First-principles data

According to r²SCAN, HgMo3Te2Se4 (P-6m2) has a high-frequency dielectric constant ε_∞ of 13.97.

At the HSE06, intrinsic part, bands filled at 300 K level, CsHgSb (P63/mmc) shows a HSE06 SHC of 232 ħ/e S/cm and a SHC for spin along the spin-current direction (HSE06) of 322 ħ/e S/cm.

At the r²SCAN level, Nb3YS6 (R32, no. 155) shows a V/N of 20 Å^3/atom.

According to r²SCAN, InTh3 (P4_122, no. 91) has a density of 11.06 g/cm³, a decomposition energy (negative if stable) of 94 meV per atom, a crystal binding energy relative to isolated atoms of 5.18 eV per atom and a DOS at the Fermi level of 1.07 per eV per atom.

At the r²SCAN level, Pd5MgSe (P4/mmm, no. 123) shows a V/N of 16 Å^3/atom.

At the r2SCAN+rVV10 level, ThP2S6 (P42/m) shows a lowest directional κ_L at 300 K (r2SCAN+vdW) of 1.72 W/m·K, a fraction of the phonon thermal conductivity carried by interband tunneling at 300 K (r2SCAN BTE) of 5 %, a r2SCAN+vdW average phonon linewidth-to-frequency ratio at 300 K of 1.9 %, a lattice thermal conductivity anisotropy κ_max/κ_min at 300 K (dispersion-corrected r2SCAN) of 1.3, a phonon mean free path at which the normalized cumulative κ_L reaches 0.5 (BTE with r2SCAN, T = 300 K) of 50.5 nm and a mean κ_lat at 300 K with no phonon–isotope scattering (r2SCAN phonon BTE) of 1.87 W/m·K.

According to r2SCAN+rVV10, VAgCaO4 (Cmcm, no. 63) has a theoretical E_g of 2.4 eV.

According to r²SCAN, K2LiS3C3N3 (Pna2_1, no. 33) has an ε_s of 5.

At the r2SCAN+rVV10 level, ordered PbBr0.5Cl1.5 (P2_1/m, no. 11) shows a total magnetic moment per atom of 0.0 μ_B/atom.

At the a symmetry test for piezoelectricity level, SrLiBr3 (P6_3/mmc, no. 194) shows a magnitude of the longitudinal piezoelectric coefficient d_33 along c of 0.0 pC/N, a max. k_t² of 0.0 %, a largest d_33 over all crystal orientations of 0.0 pC/N, a maximum longitudinal piezoelectric stress coefficient of 0.00 C/m2, a largest thin-film transverse piezoelectric coefficient e31,f of 0.00 C/m2 and a maximum longitudinal piezoelectric voltage coefficient of 0 mV m/N.

At the r²SCAN level, ordered Hf0.5Zr0.5O2 (P2_1/c, no. 14) shows a high-frequency dielectric constant ε_∞ of 4.91, a frequency of the softest optical mode at the Brillouin-zone center of 94 cm⁻¹, a highest zone-centre vibrational frequency including the LO shift of 785 cm⁻¹, a mean wavenumber of the polar vibrational modes of 261 cm⁻¹ and an ionic contribution to the static dielectric constant of 17.6.

At the r²SCAN level, gallium monoselenide (R3m, no. 160) shows an effective mass of electrons of 0.19 m_e. Experiment gives GaSe (phase not stated) an electron mass of 0.5 m_e (in the basal plane).